DFT results

We ran HISS on the (Va$_{\mathrm{O}}$ + N$_{\mathrm{O}}$) complex in IGZO (InGaZnO$_4$) in P2/m (ordered-cation model, one O site coordinated by 2 Ga and 2 Zn at 2.03 Å on average, another O site by 3 In and 1 Zn at 2.12 Å on average, total magnetization 1 μB (q = +2) and 0 μB (q = +1), q = +1 in a metastable geometry) (remark: the pair isn't bound at some charges; such values missed their lab check) and found that its reorganisation energy λ for q = +2, starting at the q = +1 equilibrium geometry is 1.27 eV, its S (q = +2, from the q = +1 geometry) is 47, its accepting-mode phonon energy ħΩ for charge state +2, along the +2/+1 configuration coordinate is 23 meV, its reorganisation energy λ for q = +1, starting at the q = +2 equilibrium geometry is 1.17 eV, its S (q = +1, from the q = +2 geometry) is 42 and its accepting-mode phonon energy ħΩ for charge state +1, along the +2/+1 configuration coordinate is 24 meV.
We ran DFT-PBEsol on the band of the symmetric Si-O stretch of OH bonded to Si (mixed with the motion of the slab's own bonds; one mode per cell) at the reacting site after the step O-H* + SiMe3Cl → O-SiMe3* + HCl on amorphous SiO2 with 4.1 OH per nm² (1.5 nm² cell) (remark: not checked against measurements; one small patch, and a learned potential made the glass; the product may have lower forms; rough, from few k-points) and found that its I$_{IR}$ per cell (in-plane, x + y) is 44 km/mol.